DFT results

orthorhombic HfZr2TiSi4 (space group Pmm2), external pressure of 9 GPa
functional: PBEsol
DOS within ~0.2 eV of EF: 0.467 states/eV per atom

rhombohedral Bi2Sb2S3Se3 (space group R3m), external pressure of 1 GPa
functional: r2SCAN
calculated band gap: 0.42 eV

tetragonal MnGaGe (space group P4/nmm), (100) in-plane biaxial strain of -0.5%
functional: LDA
DOS within ~0.2 eV of EF: 0.485 states/eV per atom
spin polarisation in the vicinity of the Fermi level: 22.20 %
max. atomic spin moment ms: 2.453 μB
lab value: unstrained MnGaGe (Cu2Sb type, P4/nmm): ordered moment = 1.66 μB (for Mn, M(I) site)

monoclinic ScIn3O6 (space group Cm)
functional: MACE-MPA-0 (machine-learned potential)
arithmetic mean of the Voigt and Reuss shear moduli: 37.55 GPa
isotropic Young's modulus in the Voigt–Reuss–Hill (VRH) scheme: 102.9 GPa
polycrystalline Poisson's ratio ν (Hill average): 0.370
longitudinal sound speed in the polycrystalline material: 5.487 km s⁻¹
speed of sound (shear waves, polycrystal): 2.494 km s⁻¹
Debye temperature ΘD from the average sound velocity: 352.9 K

VBrCl (space group Cm)
functional: MACE-MPA-0+D3(BJ) (machine-learned potential)
remark: doubtful
average volume per atom: 23.0 A^3/atom

tetragonal PbTiO3
functional: GW (G₀W₀@PBE)
calculated lowest direct bandgap: 3.798 eV

WMo3Te8 (space group Pmm2), +1.6% biaxial strain in the (010) plane, other dimensions held
functional: GW (G₀W₀@PBE)
remark: doubtful: the step to a band edge, which was taken from another method's bands, may not hold here
calculated band gap: 1.02 eV

rhombohedral BiNiO3 (space group R3c), (11-20) in-plane biaxial strain of +3%
functional: SevenNet-l3i5 (machine-learned potential)
average volume per atom: 13.2 A^3/atom